Calculations on In4P3Cl3 in P-1 (+1% biaxial strain in the (001) plane) with optB88-vdW yield a density of electronic states g(E) within roughly 0.2 eV on either side of the Fermi level of 0.402 states/eV per atom, an energy relative to the unstrained structure of 1.107 meV/atom and an average in-plane stress (σxx + σyy)/2 (tensile > 0) of 0.615 GPa.
Calculations on CPb9 in I-4 with LDA yield a density of electronic states g(E) within roughly 0.2 eV on either side of the Fermi level of 0.581 states/eV per atom.
With AM05, we obtain for Ni2AgCuAl2 in Amm2 (+3.6% biaxial strain parallel to (001), zero out-of-plane strain) a density of electronic states g(E) within roughly 0.2 eV on either side of the Fermi level of 0.408 states/eV per atom, an energy relative to the unstrained structure of 36.21 meV/atom and an average in-plane stress (σxx + σyy)/2 (tensile > 0) of 9.489 GPa.
Calculations on tin ditelluride in P-3m1 with PBE+D3(BJ) yield a density of electronic states g(E) within roughly 0.2 eV on either side of the Fermi level of 0.541 states/eV per atom and a ⟨vF⟩ of 9.340 10⁵ m/s.
Calculations on TaRuCoAl in P4mm ((001) in-plane biaxial strain of +1.5%) with PBE yield a density of electronic states g(E) within roughly 0.2 eV on either side of the Fermi level of 0.509 states/eV per atom, a ⟨vF⟩ of 3.262 10⁵ m/s, an energy relative to the unstrained structure of 7.559 meV/atom and an average in-plane stress (σxx + σyy)/2 (tensile > 0) of 5.931 GPa.
Calculations on HfNbN2 in C2/m (+2.4% uniaxial strain along [100], other dimensions held) with PBE yield a density of electronic states g(E) within roughly 0.2 eV on either side of the Fermi level of 0.350 states/eV per atom and a stress along the uniaxial loading direction (positive for tension) of 11.02 GPa.
Calculations on layered lithium nickel dioxide ((0001) in-plane biaxial strain of +3.6%) with PBE yield a density of electronic states g(E) within roughly 0.2 eV on either side of the Fermi level of 0.564 states/eV per atom, a ⟨vF⟩ of 1.537 10⁵ m/s, a spin polarisation of the electronic states near the Fermi level of 99.99 %, a maximum atom-resolved spin moment of 0.787 μB, an energy relative to the unstrained structure of 21.43 meV/atom and an average in-plane stress (σxx + σyy)/2 (tensile > 0) of 10.59 GPa.
Calculations on Li2Ag4O3 in P-3m1 (at 2 GPa) with PBEsol yield a density of electronic states g(E) within roughly 0.2 eV on either side of the Fermi level of 0.460 states/eV per atom.
Calculations on a nanosheet of SnGe2TeS2Se3 (with the lattice vectors of SnPt2TeS2Se3) with PBEsol yield a density of electronic states g(E) within roughly 0.2 eV on either side of the Fermi level of 0.209 states/eV per atom.
Calculations on PbHgSTe in P3m1 (with the lattice vectors of CdHgSTe) with optB88-vdW yield a density of electronic states g(E) within roughly 0.2 eV on either side of the Fermi level of 0.194 states/eV per atom and a ⟨vF⟩ of 2.802 10⁵ m/s.
With r2SCAN, we obtain for TiNb2MoN4 in P3m1 (+1% biaxial strain parallel to (11-20), zero out-of-plane strain) a density of electronic states g(E) within roughly 0.2 eV on either side of the Fermi level of 0.372 states/eV per atom, an energy relative to the unstrained structure of 4.893 meV/atom and an average in-plane stress (σxx + σyy)/2 (tensile > 0) of 7.751 GPa.
With r2SCAN, we obtain for FeCoPtNi in Pmmm ((010) in-plane biaxial strain of +2.4%) a density of electronic states g(E) within roughly 0.2 eV on either side of the Fermi level of 0.504 states/eV per atom, a ⟨vF⟩ of 4.634 10⁵ m/s, a spin polarisation of the electronic states near the Fermi level of -44.49 % and a maximum atom-resolved spin moment of 3.189 μB.
With PBE+D3(BJ), we obtain for AlGaSe3 in C2/m (remark: doubtful) a density of electronic states g(E) within roughly 0.2 eV on either side of the Fermi level of 0.039 states/eV per atom.
With PBE, we obtain for Heusler MnNi2Ge in Fm-3m (ε = +3% along [001], all other strain components zero) a density of electronic states g(E) within roughly 0.2 eV on either side of the Fermi level of 0.672 states/eV per atom, a ⟨vF⟩ of 3.996 10⁵ m/s, a spin polarisation of the electronic states near the Fermi level of -24.62 % and a maximum atom-resolved spin moment of 3.329 μB.
With PBE, we obtain for PbSiGe6 in Amm2 (+1.6% uniaxial deformation along [010]) (remark: doubtful: the k-mesh, or the interpolation on it, may be too coarse) a density of electronic states g(E) within roughly 0.2 eV on either side of the Fermi level of 0.097 states/eV per atom.
With LAK, we obtain for WMoCo3Ru3 in P-6m2 a density of electronic states g(E) within roughly 0.2 eV on either side of the Fermi level of 0.616 states/eV per atom.
Calculations on Ir2GeSi2 in I4/mmm ((001) in-plane biaxial strain of +2.25%) with LDA yield a density of electronic states g(E) within roughly 0.2 eV on either side of the Fermi level of 0.463 states/eV per atom, an energy relative to the unstrained structure of 15.61 meV/atom and an average in-plane stress (σxx + σyy)/2 (tensile > 0) of 6.680 GPa.
Calculations on Ba2Ru2N3F3 in Fmm2 (ε = +1.6% along [100], all other strain components zero) with LDA yield a density of electronic states g(E) within roughly 0.2 eV on either side of the Fermi level of 0.198 states/eV per atom.
With BLYP, we obtain for Nb2CrSe4 in C2/m (ε = +2% along [100], all other strain components zero) (remark: doubtful) a density of electronic states g(E) within roughly 0.2 eV on either side of the Fermi level of 1.068 states/eV per atom, an energy relative to the unstrained structure of 2.906 meV/atom and a stress along the uniaxial loading direction (positive for tension) of 2.197 GPa.
With WC, we obtain for NbZn2 in Fd-3m a density of electronic states g(E) within roughly 0.2 eV on either side of the Fermi level of 0.355 states/eV per atom.
With PBEsol, we obtain for TaNb3 in Fm-3m a density of electronic states g(E) within roughly 0.2 eV on either side of the Fermi level of 1.414 states/eV per atom and a ⟨vF⟩ of 5.418 10⁵ m/s.
With PBE, we obtain for RuCo2 in Amm2 a density of electronic states g(E) within roughly 0.2 eV on either side of the Fermi level of 1.172 states/eV per atom, a spin polarisation of the electronic states near the Fermi level of 1.55 % and a maximum atom-resolved spin moment of 1.358 μB.
With PBEsol, we obtain for TaZrRuN3 in P-6 a density of electronic states g(E) within roughly 0.2 eV on either side of the Fermi level of 0.593 states/eV per atom.
With PBE+D3(BJ), we obtain for ReSTe in P-6m2 a density of electronic states g(E) within roughly 0.2 eV on either side of the Fermi level of 0.792 states/eV per atom, a spin polarisation of the electronic states near the Fermi level of 9.74 % and a maximum atom-resolved spin moment of 0.409 μB.
Calculations on PbCdSe2 in P-6m2 with vdW-DF2 yield a density of electronic states g(E) within roughly 0.2 eV on either side of the Fermi level of 0.347 states/eV per atom.
Calculations on Pt3NiAl4 in R3 with LDA yield a density of electronic states g(E) within roughly 0.2 eV on either side of the Fermi level of 0.185 states/eV per atom.
Calculations on IrWO5 in Amm2 (+2% uniaxial strain along [010]) with r2SCAN yield a density of electronic states g(E) within roughly 0.2 eV on either side of the Fermi level of 0.230 states/eV per atom, an energy relative to the unstrained structure of 6.243 meV/atom and a stress along the uniaxial loading direction (positive for tension) of 7.678 GPa.
Calculations on CdGeSe2 in P-6m2 with LDA yield a density of electronic states g(E) within roughly 0.2 eV on either side of the Fermi level of 0.489 states/eV per atom.
Calculations on WReO6 in P4/mmm (pressure: 8 GPa) with r2SCAN yield a density of electronic states g(E) within roughly 0.2 eV on either side of the Fermi level of 0.156 states/eV per atom.
Calculations on RuCo in P3m1 ((0001) in-plane biaxial strain of -1%) with PBEsol yield a density of electronic states g(E) within roughly 0.2 eV on either side of the Fermi level of 1.084 states/eV per atom, a spin polarisation of the electronic states near the Fermi level of 0.22 %, a maximum atom-resolved spin moment of 1.422 μB, an energy relative to the unstrained structure of 4.604 meV/atom and an average in-plane stress (σxx + σyy)/2 (tensile > 0) of -6.292 GPa.
Calculations on Hf2Pd in I4/mmm with PBEsol (remark: doubtful: the cell isn't fully relaxed) yield a density of electronic states g(E) within roughly 0.2 eV on either side of the Fermi level of 1.617 states/eV per atom and a ⟨vF⟩ of 2.505 10⁵ m/s.
Calculations on hcp hafnium metal in P6_3/mmc with PBEsol yield a density of electronic states g(E) within roughly 0.2 eV on either side of the Fermi level of 0.786 states/eV per atom, a ⟨vF⟩ of 3.990 10⁵ m/s, a Hill-averaged shear modulus GH of 56.33 GPa, a Young's modulus (Voigt–Reuss–Hill average) of 146.5 GPa, a single-crystal elastic constant C11 of 199.7 GPa and a single-crystal elastic constant C12 of 86.83 GPa. In the lab, Hf (P63/mmc) shows a shear modulus of 55.8 GPa (polycrystal average from elastic constants), a Young's modulus of 143 GPa (hcp), a C11 of 181.1 GPa (hexagonal, single crystal, 293 K) and a C12 of 77.2 GPa (hcp, single crystal, 298 K, contains 4.1 mass% Zr).